Simulation summary

According to PBEsol at r²SCAN's lattice, Ti on Si's site next to interstitial O in 4H-SiC [P63mc] (4H polytype, charge -2, Cs symmetry) has a mean distance from O to 3 Si neighbours (for the defect's O) of 1.800 Å.